NiPd2CuSn4 intermetallic (C2/m) (-2.4% [001] uniaxial strain) was studied in PBEsol, where its cell volume per atom equals 18.5 Å³ per atom.

the strontium magnesium phosphide Sr3Mg2P4 (C2/m) was studied in vdW-DF2, where its enthalpy of formation equals -1.10 eV atom⁻¹.

Within evGW@r2SCAN, CaO3Se (P21/c) is found to have a calculated lowest direct band-gap energy E_dir of 7.429 eV.

Within AM05, the manganese nitride Mn2N (P-31m) (magnetic ordering: UUD) is found to have a magnetic moment of 0.39 μB per atom.